First-principles data

Compound  Space group  Theory  Formation energy [eV per atom]
MgZn2S3  P3m1  PET-OMAD-S (machine-learned potential)  -1.01
CuAu₂In₄  R3̄m, rhombohedral  r²SCAN  -0.21
CsInS₂  I4/mcm, tetragonal  r²SCAN  -1.13
MgYPdGa  F-43m  HSE06  -0.73